LAK on r2SCAN geometries gives In-site-doped InSb (F-43m) with 4.5×10²⁰ Cd atoms per cm³ (3.12% of that sublattice) (periodic dopant array, charge state q = 0, cell fixed to the undoped r2SCAN+rVV10 lattice, no SOC) (remark: the same calculation in HSE06 missed its lab check) a Burstein–Moss shift of the undoped host at the same hole concentration in the rigid-band approximation of 0.399 eV, a conductivity effective mass of the undoped host with the same number of holes in the rigid-band model of 0.380 mₑ and a rigid-band unscreened plasma energy of the pristine host at equal hole density of 1.28 eV.

LAK on r2SCAN+rVV10 geometries predicts that γ-InSe:P (R3m) with 6.25% of Se replaced by P (1.1 × 10^21 cm^-3) (bulk van der Waals crystal, ordered neutral dopants on the site next to 3 In in the layer's lower half along z, lattice fixed at undoped-host r2SCAN+rVV10 values, 3m site, without spin-orbit coupling) (remark: the same calculation in HSE06 missed its lab check; another form is close in energy, and other methods may prefer it) has an energy upshift ΔE of the fundamental absorption edge of 0.615 eV.

LAK on r2SCAN+rVV10 geometries predicts that γ-InSe (R3m) with Cl on 6.25% of the Se sites (1.1×10²¹ cm⁻³) (bulk layered crystal, periodic array of neutral dopants, site beside 3 In (in its layer's upper half, along z), at the undoped r2SCAN+rVV10 lattice, no spin-orbit coupling) (remark: the same calculation in HSE06 missed its lab check; the sampled k-points may miss some valleys) has an optical bandgap increase of the undoped host with as many excess electrons in a homogeneous neutralizing background of 0.849 eV, an optical effective mass of the undoped host with the same number of electrons added in a jellium background of 0.415 mₑ and an unscreened plasma energy ħω_p of the undoped host at the same electron density in jellium of 1.88 eV.

TASK on r2SCAN geometries predicts that SnO2 (P42/mnm) with Br on 1.04% of the O sites (5.7×10²⁰ cm⁻³) (periodic array of neutral dopants, at the undoped r2SCAN lattice, site symmetry mm2, no spin-orbit coupling) (remark: the same calculation in HSE06 missed its lab check; another form is close in energy, and other methods may prefer it) has a ΔEBM (pristine host, rigid-band model, equal electron density) of 0.956 eV, an optical effective mass of the undoped host in the rigid-band approximation at the same electron concentration of 0.358 mₑ and an unscreened Drude plasma frequency of the pure host with equivalent rigid-band electron doping of 1.49 eV.